DFT results

BiSn3Pd4Ba2 (P-4m2) by MS1 → formation energy per atom -0.78 eV per atom
As3S3O2 (I4/mmm) by rev-vdW-DF2 → formation energy per atom -0.48 eV per atom
ordered MnGa0.2Al0.8 (P4/mmm) by PBEsol → formation energy per atom -0.18 eV per atom
Sn2SiGe3Se12 (P1) by r2SCAN → formation energy per atom -0.33 eV per atom
AgLaO3 (Ama2) by WC (remark: doubtful: it includes the strain energy of another functional's geometry) → formation energy per atom -1.86 eV per atom
Sn4Y6CdMg (P4/mmm) by MACE-MPA-0 (machine-learned potential) → formation energy per atom -0.52 eV per atom
HfTiFe3Sb2 (Cm), Cm order by HSE06 → formation energy per atom 0.01 eV per atom
C6H6Ga2F2O4 (P-1) by rVV10 → formation energy per atom -0.83 eV per atom
AlPO4 (Cmcm) by SevenNet-l3i5+D3(BJ) (machine-learned potential) → formation energy per atom -2.62 eV per atom [experimental value: AlPO4 (berlinite, P3121): formation enthalpy -1692 kJ/mol, or -2.9227 eV/atom (298 K)]
AlScMg2 (I4/mmm) by PBEsol → formation energy per atom -0.16 eV per atom
Sc4ZrCd5 (P4/mmm) by optB88-vdW (remark: doubtful: it includes the strain energy of another functional's geometry) → formation energy per atom -0.32 eV per atom
AuPdIn2 (P3m1) by PBEsol → formation energy per atom -0.10 eV per atom
HfCu2Tl2Se4 (C2/m) by HSE06 (remark: doubtful: it includes the strain energy of another functional's geometry) → formation energy per atom -0.79 eV per atom
Cd2Pd5Ni (I4/mmm) by r2SCAN → formation energy per atom -0.19 eV per atom
Pb5MgSe2Te4 (P3m1) by GAM → formation energy per atom -0.30 eV per atom
Ca3Ti2O7 (I4/mmm) by r²SCAN+rVV10 (remark: doubtful: it includes the strain energy of another functional's geometry) → formation energy per atom -3.47 eV per atom [experimental value: Ca3Ti2O7 (Cmc21): formation enthalpy -3950.5 kJ/mol (298 K)]
In2Au2Sb (P3m1) by PET-OMAD-S (machine-learned potential) → formation energy per atom -0.03 eV per atom
Pb4CrS2Te3 (I4mm) by PET-OMat-S (machine-learned potential) → formation energy per atom -0.32 eV per atom
Ir2BC3 (Fmm2) by r2SCAN (remark: doubtful: the cell isn't fully relaxed) → formation energy per atom 0.31 eV per atom
LuY5Bi6 (C2/m) by r2SCAN → formation energy per atom -1.11 eV per atom
VZrF6 (I4/mmm) by PBEsol → formation energy per atom -3.28 eV per atom
RuPbSrBaO6 (F-43m) by LDA (remark: not the ground state) → formation energy per atom -2.02 eV per atom
Ti2Mn2Ni2GaAl (P-4m2) by LDA → formation energy per atom -0.44 eV per atom
GaFeV2 (Ama2) by AM05 (remark: doubtful: it includes the strain energy of another functional's geometry) → formation energy per atom -0.29 eV per atom